Computed values

r²SCAN+rVV10 run on free-standing (011) slab of monoclinic (P21/c) Hf0.5Zr0.5O2 with 8 cation layers, alternating Hf and Zr planes, -3% biaxial strain, clean surfaces (remark: not checked against measurements) finished: mean cation Bader charge in cation layer 7 (counted from the face with the higher vacuum level) = 2.62 e, mean cation Bader charge in cation layer 8 (counted from the face with the higher vacuum level) = 2.57 e
r²SCAN+rVV10 run on Pca2_1 HfO2 (011) slab in vacuum (8 cation layers), polar c axis, 1×2 supercell, 1 F⁻ adsorbed on the positive surface and as many O replaced by F on the negative surface per 74 Å² cell (remark: not checked against measurements) finished: mean cation Bader charge in cation layer 7 (counted from the polarization's positive face) = 2.65 e, mean cation Bader charge in cation layer 8 (counted from the polarization's positive face) = 2.61 e
r²SCAN+rVV10 run on Pca2_1 ZrO2 (101) slab in vacuum (8 cation layers), polarization along c, per 37 Å² cell: 1 H2O on each side, 1 H⁺ removed from the positive side and added to the negative side (remark: not checked against measurements) finished: mean cation Bader charge in cation layer 7 (counted from the polarization's positive face) = 2.69 e, mean cation Bader charge in cation layer 8 (counted from the polarization's positive face) = 2.65 e